DFT results

Al2VO4(OH)3 (space group C2/m) by r2SCAN meta-GGA -> electron mass (at 28° from the normal to the ab plane) 9.9 m_e, electron mass (along b) 13 m_e, electron mass (at 11° from [10−1]) 18 m_e
trigonal Cs2CeYSe4 (space group P-3m1) by r2SCAN+rVV10 -> electron mass (in the ab plane) 0.83 m_e, electron mass (along c) 0.74 m_e
tetragonal Y4ZrSb5 (space group I4/mmm) by r2SCAN+rVV10 -> nearest neighbours (Zr–Sb) 2.95 Å, nearest neighbours (Y–Sb) 3.03 Å
La3Mg2TaO9 (space group P21/c) by r2SCAN meta-GGA -> electron effective mass 5.80 m_e
hexagonal CuZn7 (space group P-6m2) by r2SCAN meta-GGA -> formation energy -0.04 eV/atom
orthorhombic La4SnCSb (space group Cmcm), Mössbauer hyperfine parameters of 119Sn by r2SCAN meta-GGA -> isomer shift against CaSnO3 or SnO2 (Sn) 1.84 mm/s, quadrupole splitting (Sn) 0.62 mm/s, field gradient Vzz (Sn) -7.45 ×10²¹ V/m², field gradient's asymmetry (Sn) 0.12
rhombohedral Mg2Co3CrS8 (space group R-3m) by HSE06 hybrid DFT -> calculated band gap 1.91 eV
monoclinic Rb8O3I2 (space group C2/m) by r2SCAN+rVV10 -> mean Bader charge (Rb) 0.77 e, mean Bader charge (O) -1.49 e, mean Bader charge (I) -0.84 e
Rb4Np3S10 (space group I4/mmm) by r2SCAN+rVV10 -> states at Fermi level with spin-orbit coupling 0.44 per eV per atom
cubic Y2Pd6P (space group Fm-3m) by r2SCAN meta-GGA -> field gradient Vzz (Y) 0.00 ×10²¹ V/m², field gradient Vzz (P) 0.00 ×10²¹ V/m²
trigonal MgMnBr6 (space group P-31m) by r2SCAN+U+rVV10 -> nearest neighbours (Mn–Br) 2.48 Å, nearest neighbours (Mg–Br) 2.64 Å
KTlTcCl6 (space group P-31c) by r2SCAN+rVV10 -> sizes of spin moments (with spin-orbit coupling, Tc) 2.05 μB
CuMnIO6 (space group P42nm) by r2SCAN meta-GGA -> electrons per atom (filled shells, O 2p) 4.9, band centre from the valence band top (filled shells, O 2p) -4.52 eV
CsIn2WF8 (space group P-1) by r2SCAN+U -> formation energy -2.51 eV/atom
2H-tantalum disulfide by HSE06 hybrid DFT -> sizes of the largest moments within atomic spheres (Ta) 0.37 μB
monoclinic Ce2ThPu3P6 (space group C2/m) by r2SCAN meta-GGA -> magnetic moment 0.00 μB/atom